Computed values

r2SCAN with semicore states run on amorphous InGaZnO₄ quenched at 3 K/ps, Ga atom (bonded to 4 O at 1.84 to 1.98 Å), defect-free, quenched sample 7 (remark: such values missed their lab check; a learned potential made the glass) finished: C_Q(⁷¹Ga) = 16.0 MHz
PBEsol on rescaled r2SCAN geometries run on cubic Cu (space group Fm3̄m, cubic), brittle cleavage along a (111) sheet of Ir solutes occupying Cu lattice sites, 4.52 Ir per nm² or 1 per 4 primitive cells of the plane, neutral cell, cut between atomic planes 2.06 Å apart (remark: not checked against measurements) finished: energy per unit cross-sectional area to cleave into two relaxed surfaces = 3.52 J/m^2
ωB97X-D3(BJ) run on gaseous TiCpF3⁻, doublet, anion of: (cyclopentadienyl)trifluorotitanium finished: net atomic charge of titanium in the Hirshfeld scheme = 0.39 e, q_Hirshfeld(Cp) = -0.32 e, minimum Hirshfeld atomic charge q(F) = -0.38 e, most positive stockholder (Hirshfeld) charge of any F atom = -0.34 e, integrated spin density on the Ti atom (Hirshfeld partitioning) = 0.87, sum of Hirshfeld atomic spin populations over the Cp ligand = 0.05
r2SCAN+rVV10 run on single Ag adatom on suspended graphene containing a triple vacancy (remark: not checked against measurements; leaving the opening costs more) finished: penetration barrier through the sheet from the most stable site = 1.21 eV
RPBE-D3//r2SCAN+rVV10 run on TiCl₄ adsorption on GaN(101̄0) bearing Ga–NH₂ and N–H terminations, one per top atom, coverage 1.01 per nm², intact (remark: not checked against measurements) finished: adsorption energy (negative if bound) = -1.79 eV
LAK on r2SCAN geometries run on Ga₂O₃ in the amorphous phase, Ga atom (bonded to 4 O at 1.83 to 1.93 Å), defect-free, quenched sample 1 (remark: such values missed their lab check; a learned potential made the glass) finished: C_Q(⁷¹Ga) = -12.5 MHz
RPBE//rev-vdW-DF2 run on Co(CH₂CHCH) adsorbate on CoSi₂(111), Si-terminated (remark: the same calculation in rev-vdW-DF2 missed its lab check) finished: formation energy E_f with respect to solid cobalt and gaseous CH₄ and H₂ = 3.29 eV
HSE06 ΔSCF on r2SCAN geometries run on amorphous 4:1:1 indium-gallium-zinc oxide, O atom (neighbours Ga at 1.86 Å (which has 4 O), Zn at 2.03 Å (4 O), Zn at 2.07 Å (4 O), In at 2.30 Å (4 O); 2.62 Å from the defect) at an O vacancy (charge 0; the missing O was bonded to 1 In, 1 Ga and 2 Zn; nearest metals Ga at 1.6 Å, In at 1.7 Å, Zn at 2.4 Å, Zn at 2.5 Å and Zn at 3.5 Å) (remark: not checked against measurements; a learned potential made the glass) finished: O 1s core-level binding energy shift relative to the O average in the defect-free film = 0.39 eV
rev-vdW-DF2 run on elementary step CpH* → (Cp)* + H* on the Al termination of Al₃Ti(110) (remark: this method missed its lab check) finished: activation barrier relative to the adsorbed reactant = 0.69 eV, apparent activation energy relative to the gas-phase reactant = -0.14 eV
binary-encounter-Bethe (BEB) theory on Hartree-Fock orbitals with an ωB97M-V threshold run on gaseous Ag(allyl), name: (allyl)silver (remark: not checked against measurements; Hartree-Fock's electronic state may differ from DFT's) finished: total ionization cross section at an incident electron energy of 50 eV = 12.5 Å², total ionization cross section at an incident electron energy of 70 eV = 13.1 Å², total ionization cross section at an incident electron energy of 100 eV = 12.8 Å², total ionization cross section at an incident electron energy of 200 eV = 10.4 Å², total ionization cross section at an incident electron energy of 500 eV = 6.26 Å², total ionization cross section at an incident electron energy of 1000 eV = 3.84 Å²
r2SCAN on r2SCAN+rVV10 geometries run on clean Si(100)-p(2×2) with buckled dimers, surface Si atom (bonded to 3 Si, and to Si of the adsorbate; 0.3 Å below the adsorbate-free surface's top heavy atom; one of 2 alike) beside reacted Si2H6 (split into 2 × SiH3 (on Si)), coverage 0.85 per nm² (remark: other products may be lower) finished: Si Bader charge (ground state) = -0.12 e, Bader charge on Si in the core-hole state, including the charge of the hole = -1.49 e, highest minus lowest initial-state Si 2p3/2 core-level shift (CLS) among like atoms = 0.26 eV
LAK with a full core hole on r2SCAN geometries run on a-In-Zn-O (cation ratio In:Zn = 1:3), O atom (neighbours Zn at 1.95 Å (which has 4 O), Zn at 2.00 Å (4 O), Zn at 2.03 Å (4 O), Zn at 2.10 Å (4 O)), defect-free, quenched sample 4, 1 eV broadening, energy scale calibrated to ZnO's measured peak (remark: such values missed their lab check; a learned potential made the glass) finished: O K-edge absorption threshold (taken at a cross-section of 0.25 Mb) = 531.90 eV, intensity-weighted mean energy of the O K-edge absorption (528–548 eV) = 538.34 eV, E_peak (O K-edge XAS, peak 1 of 2) = 534.1 eV, energy position of oxygen K-edge XANES peak 2 of 2 = 538.3 eV
transition-state theory on ωB97M-V//r2SCAN+rVV10 run on β-Si₃N₄(0001) slab carrying 6.0 OH and 6.0 NH surface groups per nm², reaction EtOH → OEt* + H* (by O-H scission, opening one of the surface's Si-N bonds; EtOH = ethanol), 1.50 nm² cell, gas at 10 Pa (remark: r2SCAN+rVV10 missed its lab check on sticking probabilities; the product can fall back, so it assumes a further step that takes 1 s; the slab has a lower form; with estimated vibrations) finished: log10 of net reaction events per site per second at 150 °C, disregarding competing reactions = -19.3, log10 of net reaction events per site per second at 250 °C, disregarding competing reactions = -16.4, log10 of net reaction events per site per second at 350 °C, disregarding competing reactions = -15.8, log10 of net reaction events per site per second at 450 °C, disregarding competing reactions = -15.4
CCSD(T)//ωB97X-D3(BJ) run on gas-phase dissociation InMe2(NMe2) → InMe2 + NMe2 (remark: not checked against measurements) finished: D_0 = 2.80 eV
rev-vdW-DF2 run on loss of one H atom from adsorbed SiHCl₂ to the surface, forming SiCl₂* and H*, on Si-terminated TiSi₂ (C54) (111) (remark: not checked against measurements) finished: reaction energy at infinite separation of the adsorbed species = -0.12 eV
ωB97M-V without VV10//ωB97X-D3(BJ) run on gaseous GeOF2, name: difluorooxogermanium finished: molecular dipole moment = 1.55 D
PBEsol run on a 6-atom Ti cluster on Ta(110), unreacted with the surface (remark: the same calculation in r2SCAN+rVV10 missed its lab check) finished: energy of the heaped or upright form less the flat-lying form = 1.47 eV
r2SCAN-D4//ωB97X-D3(BJ) run on gaseous Ni(CO)3(CNMe), name: tricarbonyl(methyl isocyanide)nickel (remark: not checked against measurements; the double hybrid and the other functionals disagree) finished: ionisation energy (vertical) = 8.09 eV, adiabatic ionisation energy = 7.91 eV
HSE06-D3(BJ) on r2SCAN+rVV10 geometries run on a parallel bilayer of boron phosphide on MoS2 in AbA Ca stacking, sites lettered from the bottom, anions in capitals, strained to a common lattice (remark: not checked against measurements) finished: electrostatic potential jump from the vacuum below to the vacuum above = 144.3 mV
RPBE//rev-vdW-DF2 run on Mo(111) with adsorbed MoO (remark: the same calculation in rev-vdW-DF2 missed its lab check) finished: formation energy E_f with respect to solid molybdenum and gaseous H₂O and H₂ = -1.12 eV
one-shot HSE06 on r2SCAN+rVV10 orbitals and geometries run on a free-standing (110) film of 8 cation layers cut from polar orthorhombic (Pca21) HfO2, polar axis c, with 3 × (O replaced by 2 F) on each face per 36 Å² cell (remark: not checked against measurements) finished: ΔE_bulk of the parent phase relative to the m-phase (P21/c) = 71.9 meV per cation
rev-vdW-DF2 run on bare Au(111), ordered monolayer of the phosphonic acid C12H27O3P (R-PO(OH)2 → RPO3H* + ½ H2, R = dodecyl), 3.92 molecules per nm², 2 per cell (remark: this kind of calculation missed its lab check; such changes were mostly too negative; without the herringbone reconstruction) finished: Φ_coated − Φ_uncoated = -1.12 eV
rev-vdW-DF2 run on the reaction 3 Rh(C2H4)2Cp(g) + 4 SiH4(g) → Rh3Si4(s) + 3 CpH(g) + 6 C2H4(g) + 13/2 H2(g) (remark: this method missed its lab check, putting depositions too far uphill) finished: ZPE-uncorrected reaction energy (electronic energies only) = -4.71 eV, reaction free energy at 200 °C with each gas at 1 bar = -10.43 eV, reaction free energy at 300 °C with each gas at 1 bar = -11.55 eV, reaction free energy at 400 °C with each gas at 1 bar = -12.67 eV
r2SCAN on HSE06 geometries run on wurtzite ZnO (space group P6₃mc, hexagonal), vacant zinc site paired with an interstitial hydrogen atom (Va_Zn–Hᵢ), charge 0, spin 1/2, about C1 symmetry, nucleus: Zn with 4 O at 1.93 to 2.01 Å, 2.01 Å from the atom with the most spin (remark: the isotropic part lacks core polarization) finished: ⁶⁷Zn Fermi contact parameter a = -17.6 MHz, ⁶⁷Zn anisotropic hyperfine constant b (A∥ = a + 2b) = 2.63 MHz